First-principles data

1. (010) Na2PtS2 surface in Immm, t_film = 6.6 Å: r2SCAN meta-GGA electron affinity χ 3.16 eV
2. PdFePt5 in Cm: SevenNet-0 (machine-learned potential) formation energy from the elements -0.04 eV per atom
3. (010) Rb2ZrCl4Br2 surface in C2/m, t_film = 10.9 Å: r2SCAN meta-GGA E_surf 0.09 J/m2
4. Cd5STe3Se in Pm: Stillinger-Weber (force field) V/N 30.7 Å3/atom
5. (10-10) YNi2Ge surface in P6_3/mmc, t_film = 3.5 Å: DFT-LDA (remark: doubtful: it includes the strain energy of another functional's geometry) E_surf 2.19 J/m2
6. MgLa3Y2 in P4/mmm: MACE-MPA-0 (machine-learned potential) C44 30.33 GPa, VRH Poisson's ratio 0.276, polycrystalline longitudinal elastic wave velocity vl 3.278 km/s, vt (polycrystal) 1.824 km/s, Debye temperature ΘD from the average sound velocity 186.9 K
7. Zr3TaN4 in R-3m, neutral N-site vacancy (V_N) (next to 6 Zr), vs. pure elements, 32 atoms/cell: HSE06 hybrid DFT (remark: doubtful: it includes the strain energy of another functional's geometry) E_form 3.23 eV
8. Ag2Al in C2/c: HSE06 hybrid DFT near-Fermi-level density of states (DOS, window half-width ≈ 0.2 eV) 0.268 states/eV per atom
9. Ta2RuCoSi2 in R-3m, neutral native Ru interstitial (Ru_i), 24-atom host supercell: DFT (PBEsol) near-Fermi-level density of states (DOS, window half-width ≈ 0.4 eV) 0.545 states/eV per atom
10. C15 TiCo2, Al-for-Ti substitution (Al_Ti), substitution level 1/8: r2SCAN meta-GGA near-Fermi-level density of states (DOS, window half-width ≈ 0.4 eV) 1.330 states/eV per atom
11. In4Ga2AlP7 in R3m: r²SCAN+D3(BJ)-ATM calculated widest band gap in the vicinity of the Fermi level 1.188 eV, calculated energy gap between occupied and unoccupied states 1.188 eV
12. C14 Laves phase YbCd2: HSE06 hybrid DFT calculated band gap 0.00 eV
13. In6As5P in P31m: GFN1-xTB (tight binding) bulk modulus 56 GPa
14. AuI (aurous iodide) in Fddd, Ni-for-Au substitution (Ni_Au), substitution level 1/16: DFT-LDA calculated energy gap between occupied and unoccupied states 0.000 eV
15. MnFe7Pt3Ni3 in P4mm, Zn-for-Fe substitution (Zn_Fe) (site 6 of 7), 14.3% Zn substitution: r2SCAN meta-GGA near-Fermi-level density of states (DOS, window half-width ≈ 0.4 eV) 0.640 states/eV per atom, near-EF spin polarization -54.02 %, cell spin magnetic moment 24.93 μ_B, max. atomic spin moment ms 3.540 μ_B
16. CoPd2Al3 in P4/mmm, (110) surface, 8.2 Å film: r2SCAN meta-GGA near-Fermi-level density of states (DOS, window half-width ≈ 0.2 eV) 0.308 states/eV per atom, near-EF spin polarization -4.69 %, max. atomic spin moment ms 1.418 μ_B